Simulation summary

We ran PBEsol+SOC on TiNbCo3Al3 in Pmm2 and found that its density of states within about 0.2 eV of the Fermi level is 1.030 states/eV per atom, its largest spin moment on one atom is 1.031 μB and its largest orbital moment on one atom, in size is 0.052 μB.